Computed values

r²SCAN+rVV10 run on PoSe3 (space group Im-3m) (remark: doubtful: the k-mesh, or the interpolation on it, may be too coarse) finished: electronic DOS in a window of about ±0.4 eV centered on the Fermi energy = 0.408 states/eV per atom
HSE06 run on InAlPt3Pd3 (space group No. 12) finished: electronic DOS in a window of about ±0.4 eV centered on the Fermi energy = 0.545 states/eV per atom, isotropic shear modulus μ (Hill approximation) = 62.87 GPa, VRH-averaged elastic modulus E = 170.5 GPa, enthalpy of mixing ΔH_mix from the Fm-3m end members Pd6AlIn and Pt6AlIn = 3.802 meV atom⁻¹, Poisson's ratio (Voigt–Reuss–Hill average) = 0.356, longitudinal sound velocity v_l (polycrystalline) = 4.450 km s⁻¹